{"formula": "amorphous InGaZnO4", "case": "O atom (neighbours Ga at 1.85 Å (which has 4 O), Ga at 1.95 Å (5 O), Ga at 2.14 Å (6 O), In at 2.17 Å (6 O)), defect-free, quenched sample 5, 1 eV broadening, energy scale calibrated to ZnO's measured peak", "xc": "LAK with a full core hole on r2SCAN geometries", "remark": "such values missed their lab check; a learned potential made the glass", "onset of the O K-edge absorption (where the cross-section reaches 0.25 Mb) [eV]": 532.94, "centroid of the O K-edge absorption (over 528 to 548 eV) [eV]": 539.02, "peak energy of the O K-edge absorption (1st of 3 peaks) [eV]": 534.5, "peak energy of the O K-edge absorption (2nd of 3 peaks) [eV]": 536.1, "peak energy of the O K-edge absorption (3rd of 3 peaks) [eV]": 538.9}